{"formula": "rhombohedral In₂Ga₅P₇", "sg": "R3m", "case": "ε_[11̄00] = +1.5%, uniaxial", "xc": "DFT-PBEsol", "hole effective mass (harmonic mean over directions) [m_0]": 0.225, "E_strained − E_unstrained [meV per atom]": 1.692, "uniaxial stress (tension positive) [GPa]": 1.738}
{"formula": "tetragonal ordered Hf₀.₇₅Zr₀.₂₅Se₂", "sg": "P4̄2m", "xc": "DFT-PBEsol", "lowest Γ-point phonon frequency excluding acoustic modes (imaginary reported as negative) [cm⁻¹]": -27.11}
{"formula": "NiCo2Te4", "sg": "Fd-3m", "xc": "DFT (LDA)", "Poisson's ratio (Voigt–Reuss–Hill average)": 0.317, "polycrystalline P-wave velocity [km/s]": 4.532, "transverse elastic wave velocity in the polycrystal [km/s]": 2.347, "Debye temperature derived from elastic moduli [K]": 287.0}
{"formula": "monoclinic silicon diselenide", "sg": "C2", "case": "(001) biaxial strain, ε = +1%", "xc": "DFT-PBEsol", "hole effective mass (harmonic mean over directions) [m_0]": 1.167, "E_strained − E_unstrained [meV per atom]": 0.993, "mean in-plane normal stress in the tension-positive convention [GPa]": 0.585}
{"formula": "tetragonal CoPdSi₂", "sg": "P4mm", "xc": "DFT-PBEsol", "mean Fermi speed [10⁵ m/s]": 3.570}
{"formula": "HfZrTa3NbC6", "sg": "Cm", "xc": "DFT-r2SCAN", "a [Å]": 13.94, "lattice parameter b [Å]": 3.208, "lattice constant c [Å]": 6.419, "crystallographic density Dx [g/cc]": 11.62, "average distance from each atom to its closest neighbor [Å]": 2.233, "∠(a, c) of the conventional cell [°]": 103.3}
{"formula": "Mg3Co5O8", "sg": "P3m1", "xc": "MACE-MPA-0 (machine-learned potential)", "remark": "not the ground state; without LO-TO splitting", "highest phonon wavenumber at q = 0 (without LO–TO splitting) [cm⁻¹]": 549}
{"formula": "tetragonal Al₂Co", "sg": "I4/mmm", "xc": "MACE-MPA-0 (machine-learned potential)", "lowest Γ-point phonon frequency excluding acoustic modes (imaginary reported as negative) [cm⁻¹]": 212.0}
{"formula": "orthorhombic MgCoO₂", "sg": "Ama2", "xc": "DFT-PBE", "highest spin magnetic moment among all atomic sites [μ_B]": 2.528}
{"formula": "indium phosphide", "xc": "DFT-PBE", "calculated electronic band gap [eV]": 0.4, "observed": "band gap 1.35 eV (cubic (-43m))"}
{"formula": "monoclinic CGe₄Si₇", "sg": "Cm", "xc": "DFT (LDA)", "remark": "doubtful: it includes the strain energy of another functional's geometry", "heat of formation [eV/atom]": 0.2}
{"formula": "Cu2ClI", "sg": "P3m1", "xc": "GFN1-xTB (tight binding)", "stiffness matrix element C13 [GPa]": 39.55, "stiffness matrix element C33 [GPa]": 83.62, "stiffness matrix element C44 [GPa]": 11.00}
{"formula": "Zn5S3SeTe", "sg": "Imm2", "xc": "DFT (LDA)", "heat of formation [eV/atom]": -0.7}
{"formula": "GaAl2N3", "sg": "Cm", "xc": "DFT-PBE", "electron effective mass m* [m_0]": 0.26}
{"formula": "monoclinic SnGe₃Si₂N₈", "sg": "Pm", "case": "shear strain of +4.5% between the [001] and [010] directions", "xc": "HSE06@PBE", "calculated Eg^dir [eV]": 3.468}
{"formula": "rhombohedral PtCu₄Al₂", "sg": "R3m", "xc": "DFT-PBEsol", "average volume per atom [Å3/atom]": 13}